Calculated properties

## AlTaN2O (C2/m)
DFT (PBEsol) results
hole mass (harmonic mean over directions): 0.768 m_e

## MgTiO3 (P4mm)
DFT-LDA results
remark: doubtful
hole mass (harmonic mean over directions): 1.531 m_e

## ordered Mg0.4Cd0.6Te (R3m, rhombohedral), under uniaxial strain of -2% in the [0001] direction
DFT (PBEsol) results
hole mass (harmonic mean over directions): 0.261 m_e
energy relative to the unstrained cell: 2.069 meV/atom
uniaxial stress, positive in tension: -0.908 GPa

## MgZn4O5 (C2/m), +0.75% uniaxial strain along [001]
r2SCAN meta-GGA results
remark: doubtful
hole mass (harmonic mean over directions): 0.895 m_e

## MgCdTi2O6 (R3), -1.2% uniaxial strain along [1-100]
DFT (PBE) results
hole mass (harmonic mean over directions): 1.524 m_e
energy relative to the unstrained cell: 1.133 meV/atom
uniaxial stress, positive in tension: -2.526 GPa

## Bi2Sb2S3Te3 (Cm, monoclinic), biaxially strained by +2% in the (010) plane, cell otherwise fixed
PBE+D3(BJ) results
hole mass (harmonic mean over directions): 0.275 m_e
energy relative to the unstrained cell: 4.997 meV/atom
mean in-plane stress, positive in tension: 1.315 GPa

## NaZnCO3F (P-6m2, hexagonal), pressurized to 6 GPa
mBJ results
remark: doubtful
hole mass (harmonic mean over directions): 3.944 m_e

## PbSnP2 (R3m, rhombohedral)
PBE+D3(BJ) results
hole mass (harmonic mean over directions): 0.412 m_e

## TiWO5 (Pm)
DFT (PBE) results
hole mass (harmonic mean over directions): 1.912 m_e

## Hf2GeSiO8 (I-4, tetragonal)
DFT (PBEsol) results
remark: doubtful
hole mass (harmonic mean over directions): 1.411 m_e

## hexagonal La2O3 (P-3m1, trigonal)
DFT (PBEsol) results
remark: doubtful
hole mass (harmonic mean over directions): 1.899 m_e

## La2GeBr2 (R-3m, rhombohedral), cell parameters taken from La2GeI2
LDA (VWN) results
remark: doubtful
hole mass (harmonic mean over directions): 0.944 m_e

## Zn3SeTe2 (P3m1, trigonal)
PBE+D3(BJ) results
hole mass (harmonic mean over directions): 0.192 m_e
shear modulus (Hill average): 23.82 GPa
Young's modulus (Hill average): 62.12 GPa
elastic constant C11: 90.38 GPa
elastic constant C12: 36.49 GPa

## Bi2Te2Se (R3m, rhombohedral)
rev-vdW-DF2 results
hole mass (harmonic mean over directions): 0.091 m_e

## Mg2SnSiN4 (I-4), +3% biaxial strain in the (100) plane
DFT-LDA results
remark: doubtful
hole mass (harmonic mean over directions): 1.124 m_e

## ScGaGeSiO7 (P1), -1% biaxial strain in the (001) plane
r2SCAN+D3(BJ)-ATM results
remark: doubtful
hole mass (harmonic mean over directions): 2.104 m_e